Simulation summary

Compound, Space group, System, Theory, Remark, "Lowest principal value of the elastic dipole (positive if it expands the crystal) (charge +2, Fermi level at the valence band top) [eV]", "Middle principal value of the elastic dipole (positive if it expands the crystal) (charge +2, Fermi level at the valence band top) [eV]", "Highest principal value of the elastic dipole (positive if it expands the crystal) (charge +2, Fermi level at the valence band top) [eV]"
3C-silicon carbide, F-43m, "interstitial Si, ground-state structure at each charge state q", r²SCAN, the spin is unsure; not checked against measurements, 11.7, 11.7, 13.8